First-principles data

MoSi3C4 (#25) by optB88-vdW => density of states within about 0.4 eV of the Fermi energy 0.301 states/eV per atom
(010) Cu5RuTi6 surface (#35), 6.5 Å thick film by DFT (LDA) => workfunction 4.03 eV
(110) CoRu4Hf5 surface (#123), 4.5 Å thick film by DFT-PBEsol => workfunction 4.21 eV
Pd4Ti3 (#139) by MEAM (force field) (remark: doubtful: the cell is unstable against strain in DFT) => bulk elastic modulus 158 GPa
LiH2OCl (#51), F incorporated on the O sublattice (F_O), substitution level 1/8 by DFT-r2SCAN (remark: doubtful: the cell's symmetry or starting geometry may have kept it from a lower structure) => substitution energy 4.72 eV
Tl3Cs2I4Br (#12) by PET-MAD-S 1.6+D3(BJ) (machine-learned potential) => isotropic shear modulus μ (Hill approximation) 5.17 GPa, Young's modulus E in the Hill approximation 13.64 GPa, largest normal-mode wavenumber at the simulation cell's Brillouin-zone center 88.14 cm⁻¹, energy of mixing ΔE_mix (reference states: Cs2Tl3I5 and Cs2Tl3Br5, both in space group C2/m) -2.851 meV per atom, ν_VRH 0.319, longitudinal sound velocity vl (polycrystalline) 1.920 km/s
V (Im-3m), (11-20) surface, 10.7 Å film by DFT (LDA) (remark: doubtful: it includes the strain energy of another functional's geometry) => E_surf 2.74 J m⁻² [measured: V (bcc, Im-3m): mean surface energy = 2.5 J/m²]
PdLa2As2 (#194), neutral As-on-Pd antisite (As_Pd), supercell of 30 atoms by r²SCAN+SOC => density of states within about 0.4 eV of the Fermi energy 0.256 states/eV per atom
V2WRh (P4/mmm) by HISS+SOC (remark: doubtful) => mean magnitude of the group velocity on the Fermi surface 2.588 10⁵ m/s
Mg2HgZnS4 (P3m1), neutral F interstitial, 32-atom cell by PBEsol+D3 (remark: doubtful) => M_tot per cell 0.000 Bohr magnetons, maximum local spin moment 0.000 Bohr magnetons
(111) WV surface (#227), 14.1 Å thick film by DFT-HSE06 => calculated band gap 0.00 eV
SnNi2Y5 (#69) by DFT-HSE06 => density of states within about 0.4 eV of the Fermi energy 0.803 states/eV per atom